DFT results

Formula, Space group, Case, Theory, Remark, Result
"Ti(NMe2)4 adsorbed on hydroxylated β-Ga2O3(010), with 5.8 terminal OH and 5.8 bridging OH per nm²", -, "coverage 0.73 per nm², intact", ωB97M-V//r2SCAN+rVV10, "not checked against measurements; partly dissociated, with a bond stretched by over 18%; at best metastable, as a reacted form is lower in r2SCAN+rVV10", "adsorption energy, defined as E(adsorbate/surface) − E(surface) − E(free adsorbate) -1.29 eV"
Rh(CH2CHCH2)(CO)2 adsorbed on Si-terminated MnP-structured RhSi(011) (b < a < c) precovered with 7.6 I nm⁻², -, 1.58 nm² cell, rev-vdW-DF2, an adsorbed state may be short-lived, net Bader charge of the adsorbate 0.01 e; ΔWF on adsorption -0.19 eV; maximum harmonic vibrational wavenumber of the adsorbate 3126 cm^-1
Ru2Al3, I4/mmm, "vacancy-assisted Cu migration, on Ru's site, paired with a vacancy of Ru", DFT-r2SCAN, -, Bader atomic charge of copper in the transition-state configuration -1.08 e; magnetic moment of Cu at the transition state 0 Bohr magnetons; relaxation volume at the saddle point 3.4 Å³; d_min(Cu-Al) at the TS 2.54 Å; d_min(Cu-Ru) at the TS 2.89 Å
Si2CN4, Aea2, Fe atom occupying a Si lattice site, r2SCAN with HSE06 band edges, such peaks were too low in GaN; this method missed its lab check on levels, peak emission energy E_em for hole capture at charge -2 (if radiative) 3.55 eV
(2×2) phase of fcc-site O on Pt(111) at 1/4 ML coverage, -, "C atom (in C2H3O; bonded to 3 H and C) of reacted acetic acid (split into C2H3O (on O and Pt) and OH (on Pt)), coverage 0.94 per nm²", r2SCAN ΔSCF on r2SCAN+rVV10 geometries, not checked against measurements; other products may be lower, "C 1s CLS (reference: C bonded to 3 H and C in AcOH gas, adsorbate-free surface WF added) -1.36 eV; C 1s XPS shift, initial-state part (ref. C bonded to 3 H and 1 C in AcOH gas, Φ of adsorbate-free surface added) 0.60 eV; final-state part of ΔBE(C 1s) vs. C bonded to 3 H and C in AcOH(g) (work function Φ of the adsorbate-free surface added) -1.96 eV"
amorphous oxide of Ga and Zn in the atomic ratio 2:1, -, "Ga atom (bonded to 4 O; 3.79 Å from the defect) at an O vacancy with one H 2.2 Å away (charge -1; as H on metal; the missing O was bonded to 2 Ga and 1 Zn; the metals nearest to the vacant site are Ga at 1.2 Å, Zn at 1.9 Å, Ga at 2.4 Å, Ga at 2.7 Å and Zn at 3.1 Å)", DFT-r2SCAN, such values missed their lab check; a learned potential made the glass; metals trap two of the electrons, ⁷¹Ga quadrupolar coupling constant C_Q 19.6 MHz; electric field gradient asymmetry parameter 0.49
Ga7AlAs8, F-43m, "Mo at an interstitial site, an ordered alloy", r2SCAN with HSE06 band edges, "a lower state may be missing; unreliable, as a larger cell changes the relaxation energy greatly", "relaxation energy E_rel (hole capture, initial charge 0) 0.14 eV; mean phonon energy of the q → q + 1 hole-capture transition with q = 0 22 meV"
amorphous oxide of Ga and Zn in the atomic ratio 5:1, -, "Ga atom (bonded to 6 O; to 5 O without the defect; 2.47 Å from the defect) at interstitial H (charge -1; as a hydroxyl; nearest metals Ga at 2.4 Å, Ga at 2.5 Å, Ga at 2.8 Å, Ga at 3.0 Å and Ga at 3.2 Å)", DFT-r2SCAN, "not checked against measurements; a learned potential made the glass; metals trap two of the electrons; includes a lasting rearrangement of the glass; without the cell's charged background, about 0.2 eV higher per unit of positive charge; with the core hole its sign may differ", initial-state Ga 1s core-level binding energy shift relative to the Ga average in the defect-free film -0.23 eV; change in the atom's initial-state Ga 1s binding energy on introducing the defect -0.09 eV
non-crystalline In–Ga–Zn oxide with [In]:[Ga]:[Zn] = 1:1:4, -, "O atom (bonded to 1 In and 2 Zn; to 1 In and 3 Zn without the defect; 2.88 Å from the defect) at an O vacancy holding one H (charge -1; as H on metal; the missing O was bonded to 1 In and 3 Zn; nearest metals Zn at 1.7 Å, Zn at 1.9 Å, Zn at 2.0 Å, In at 2.4 Å and Zn at 3.6 Å)", DFT-r2SCAN, "not checked against measurements; a learned potential made the glass; it may ionize in a larger cell; metals trap two of the electrons, and in HSE06 such forms are almost never as stable as charge +1; includes a lasting rearrangement of the glass; without the cell's charged background, about 0.2 eV higher per unit of positive charge; with the core hole its sign may differ", initial-state O 1s core-level binding energy shift relative to the O average in the defect-free film -0.40 eV; change in the atom's initial-state O 1s binding energy on introducing the defect -0.59 eV
otherwise H-covered AlN(0001), -, "reaction AlCl3(g) + NH2* → NH(AlCl2)* + HCl(g) (exchange with a surface group; the two bonds swap partners) at a surface Al atom, H on three top atoms in four, a neighbouring Al bears H, 1.00 nm² cell", RPBE//r2SCAN+rVV10, not checked against measurements; a higher saddle may lie on the way; a lower path may exist; no saddle was found; the surface rearranged as it relaxed, energy barrier measured from the start of the path 2.41 eV
"zb-Al0.67Sc0.33N:Zn,Hf with Zn on 4.17% and Hf on 4.17% of cation sites", -, "stress-free, one quasi-random Al28Sc16Hf2Zn2N48 cell", r2SCAN+rVV10, not checked against measurements, a-axis lattice constant 4.562 Å
clean monoclinic HfO2(001) surface, -, "surface Hf atom (bonded to 6 O; 0.9 Å below the adsorbate-free surface's top heavy atom) beside reacted Cl2 (split into Cl (on Hf) and Cl (on O)), coverage 0.95 per nm²", r2SCAN ΔSCF on r2SCAN+rVV10 geometries, "its lab check passed, but had no case like this; the surface is metastable, as it has a lower form; other products may be lower; less sure for a transition metal in a compound", XPS chemical shift of Hf 4f7/2 from the substrate component -0.10 eV; ΔBE_initial(Hf 4f7/2) vs. substrate peak -0.30 eV; Hf 4f7/2 core-level shift from the substrate line (final-state part only) 0.20 eV
amorphous oxide of In and Zn in the atomic ratio 1:2, -, "O atom (bonded to 3 In and 1 Zn; 3.18 Å from the defect) at an O vacancy with one H 4.2 Å away (charge -1; as H on metal; the missing O was bonded to 2 In and 2 Zn; the metals nearest to the vacant site are In at 1.6 Å, Zn at 2.0 Å, Zn at 2.5 Å, In at 3.1 Å and Zn at 3.3 Å)", DFT-r2SCAN, "not checked against measurements; a learned potential made the glass; it may ionize in a larger cell; metals trap two of the electrons, and in HSE06 such forms are almost never as stable as charge +1; without the cell's charged background, about 0.2 eV higher per unit of positive charge; with the core hole its sign may differ", initial-state O 1s core-level binding energy shift relative to the O average in the defect-free film -0.08 eV; change in the atom's initial-state O 1s binding energy on introducing the defect -0.07 eV
(2×2) phase of fcc-site O on Ir(111) at 1/4 ML coverage, -, "C atom (in C9H15Pt; bonded to H, 2 C and Pt; one of 3 alike) of the adsorbed product of the step Pt(MeCp)Me3 → C9H15Pt* + H* (Pt(MeCp)Me3 dissociates at a C-H bond of the ring's methyl), coverage 0.98 per nm²", RPBE ΔSCF on r2SCAN+rVV10 geometries, not checked against measurements; the product may have lower forms, "core-level C 1s binding-energy shift (relative to C bonded to H, 2 C and Pt in gaseous Pt(MeCp)Me3, C-C 1.43 Å, C-Pt 2.33 Å, after adding the adsorbate-free surface's work function) 0.10 eV"
"aqueous conversion of [Sc(C2H7O7P2)(H2O)6]²⁺ (square antiprismatic, singlet, ligand bound by 2 phosphoryl O, protonated at alcohol O and phosphoryl O ×3) to [Sc(C2H7O7P2)(H2O)5]²⁺ (capped trigonal prismatic, singlet, ligand bound by 2 phosphoryl O, protonated at alcohol O and phosphoryl O ×3)", -, "balanced by liquid water; ligand, in any protonation state: 1-hydroxyethane-1,1-diphosphonate", ωB97M-V/SMD//B3LYP-D4 with no outer waters, not checked against measurements, standard free energy change ΔG° at 25 °C -4.9 kJ mol⁻¹
sublimation Ti2(dmae)4(C2H4O2)2(s) → Ti2(dmae)4(C2H4O2)2(g) (C2H4O2 has SMILES [O-]CC[O-]), -, "molecular crystal, space group P-1, 1 formula unit per primitive cell", rev-vdW-DF2, this method missed its lab check on differences between like compounds, zero-point energy contribution to the sublimation enthalpy -3.5 kJ mol⁻¹
"aqueous conversion of [Cd(C4H5O6)(H2O)6]⁺ (capped trigonal prismatic, singlet, ligand bound by 1 carboxyl O, protonated at alcohol O ×2 and carboxyl O) to [Cd(C4H5O6)(H2O)4]⁺ (octahedral, singlet, ligand bound by 2 carboxyl O, protonated at alcohol O ×2 and carboxyl O)", -, "balanced by liquid water; ligand, in any protonation state: L-tartrate", r2SCAN-D4/SMD//B3LYP-D4 with no outer waters, not checked against measurements, standard free energy change ΔG° at 25 °C -9.1 kJ mol⁻¹
InGaZnO4, P2/m, "Zn-vacancy pair (Zn_Ga–Vac_O), Ga and Zn ordered in rows, charge 0, spin 1/2, on the O site with 2 Ga and 2 Zn at a mean 1.99 Å, about Cs symmetry, nucleus: In with 6 O at 2.15 to 2.21 Å, 3.57 Å from the atom with the most spin, mean of 2 alike", DFT-HSE06, this charge is never the stable one; the isotropic part lacks core polarization, "isotropic part of the ¹¹⁵In hyperfine interaction 59.9 MHz; axial component of the ¹¹⁵In hyperfine tensor, (A∥ − a_iso)/2 1.01 MHz"
S substituting for O near the interface of amorphous HfO2 on single-layer MoS2, -, "6.0 Å into the amorphous HfO2 from interface 1, at a site bonded to 3 Hf", HSE06+D3(BJ), one site in one model; a metastable level; this method missed its lab check, defect level (+2/+1) above the valence band edge of monolayer MoS2 1.64 eV; E_CBM(monolayer MoS2) − ε(+2/+1) 0.48 eV; Fermi level above the amorphous HfO2 VBM at which charge states +2 and +1 have equal formation energy 2.50 eV; depth of the (+2/+1) defect level below the conduction band edge of amorphous HfO2 3.05 eV; defect level (+1/0) above the valence band edge of monolayer MoS2 0.43 eV; E_CBM(monolayer MoS2) − ε(+1/0) 1.69 eV
amorphous oxide of Ga and Zn in the atomic ratio 1:1, -, "O atom (bonded to 2 Ga and 1 Zn; 3.60 Å from the defect) at interstitial H (charge +1; as a hydroxyl; nearest metals Zn at 2.5 Å, Ga at 2.5 Å, Zn at 2.5 Å, Zn at 2.6 Å and Ga at 2.8 Å)", HSE06 on r2SCAN geometries, such values missed their lab check; a learned potential made the glass; includes a lasting rearrangement of the glass, electric quadrupole coupling constant C_Q of the O-17 nucleus -5.87 MHz
RhCl(PF3)2/Rh(100), -, -, detailed balance with unit sticking on r2SCAN+rVV10//rev-vdW-DF2, "the same calculation in rev-vdW-DF2 missed its lab check on binding energies; a bond is so stretched that an adsorbate may be little more than its pieces; some starts fell apart, so it may be short-lived", log10 of the thermal desorption rate constant k_des in s⁻¹ at 200 °C -30.5; log10 of the thermal desorption rate constant k_des in s⁻¹ at 300 °C -22.2; log10 of the thermal desorption rate constant k_des in s⁻¹ at 400 °C -16.4
"Y- and W-codoped o-HfO2 (Pca2₁), Y at 6.25% and W at 3.12% of the cation sublattice", -, "stress-free, one quasi-random Hf29Y2WO64 cell, uniform polarization reversal with the polar and spacer layers swapping roles", DFT (LDA), not checked against measurements, "relative energy of the reversed state (initial state = 0, dopants not redistributed) 0.5 meV per formula unit; half the switched polarization along c 56.2 μC/cm2"
non-crystalline In–Ga–Zn oxide with [In]:[Ga]:[Zn] = 2:1:2, -, "Zn atom (bonded to 4 O; 3.29 Å from the defect) at an O vacancy holding one H (charge -1; as H on metal; the missing O was bonded to 1 Ga and 3 Zn; nearest metals Zn at 1.7 Å, Ga at 2.1 Å, Zn at 2.5 Å, Zn at 2.8 Å and In at 2.8 Å)", HSE06 on r2SCAN geometries, "such values missed their lab check; a learned potential made the glass; it may ionize in a larger cell; metals trap two of the electrons, and in HSE06 such forms are almost never as stable as charge +1", ⁶⁷Zn quadrupolar coupling constant C_Q -23.4 MHz
migration of atomic silicon into the Al-terminated (001) face of θ-phase CuAl2, -, "1.4 Si atoms/nm², from its most stable site on the surface to that 2.15 to 5 Å deep", RPBE + harmonic transition-state theory on rescaled rev-vdW-DF2 geometries and vibrations, "not checked against measurements; rough, as the saddle is mainly a motion of other atoms; the saddle leads to a state with a displaced host atom", base-10 logarithm of the rate constant in s⁻¹ at 200 °C -7.9; base-10 logarithm of the rate constant in s⁻¹ at 300 °C -4.3; base-10 logarithm of the rate constant in s⁻¹ at 400 °C -1.8